DFT results

ScSb, thin (001)-oriented layer, about 12 Å thick, with Y for the outermost Sc | PBEsol | density of states N(E) averaged over approximately E_F ± 0.2 eV 0.190 states/eV per atom
hcp Ru (0001) surface in P63/mmc, 8.6 Å film | PBE | density of states N(E) averaged over approximately E_F ± 0.2 eV 1.278 states/eV per atom
rutile VO2 (1 0 0) surface, 9.1 Å film | LDA (remark: doubtful) | density of states N(E) averaged over approximately E_F ± 0.2 eV 0.669 states/eV per atom
HfTaB2 in P4/mmm | r2SCAN+rVV10 | density of states N(E) averaged over approximately E_F ± 0.2 eV 0.297 states/eV per atom | Fermi-surface average of v_F 8.303 10⁵ m/s
CrSb2 (0 1 0) surface in Pnnm, 16.9 Å film | LDA | density of states N(E) averaged over approximately E_F ± 0.2 eV 0.783 states/eV per atom | spin polarization P close to the Fermi level -8.59 % | maximum local spin moment 3.350 μB
PdNiGe2 in P21/m | rev-vdW-DF2 | density of states N(E) averaged over approximately E_F ± 0.2 eV 0.317 states/eV per atom
TiSnSe2Te2 in Pm | r2SCAN+D3(BJ) (remark: doubtful) | density of states N(E) averaged over approximately E_F ± 0.2 eV 0.251 states/eV per atom
PtTe (10-11) surface in R-3m, 13.5 Å film | PBEsol | density of states N(E) averaged over approximately E_F ± 0.2 eV 0.545 states/eV per atom
Fe2SSe in P4mm, sheet, 4 layers | LDA (remark: doubtful) | density of states N(E) averaged over approximately E_F ± 0.2 eV 0.636 states/eV per atom
ScNbC2 (11-20) surface in R-3m, 7.9 Å film | PBEsol | density of states N(E) averaged over approximately E_F ± 0.2 eV 0.384 states/eV per atom
MnP (1 0 0) surface in Pnma, 7.7 Å film | PBEsol | density of states N(E) averaged over approximately E_F ± 0.2 eV 0.863 states/eV per atom | spin polarization P close to the Fermi level -8.66 % | maximum local spin moment 1.970 μB
Nb2CTe (1 0 0) surface in Imm2, 8.0 Å film | PBEsol | density of states N(E) averaged over approximately E_F ± 0.2 eV 0.609 states/eV per atom
CoRhAl (11-20) surface in P3m1, 5.4 Å film | PBEsol | density of states N(E) averaged over approximately E_F ± 0.2 eV 1.269 states/eV per atom | spin polarization P close to the Fermi level -50.30 % | maximum local spin moment 1.582 μB
InSb, (100) film, about 12 Å thick | rev-vdW-DF2 | density of states N(E) averaged over approximately E_F ± 0.2 eV 0.353 states/eV per atom
alpha-Ti in P63/mmc, (11-20) surface, 10.3 Å film | r²SCAN (remark: doubtful) | density of states N(E) averaged over approximately E_F ± 0.2 eV 0.907 states/eV per atom
IrGa3 in P42/mnm, (100) surface, 6.5 Å film | r²SCAN | density of states N(E) averaged over approximately E_F ± 0.2 eV 0.414 states/eV per atom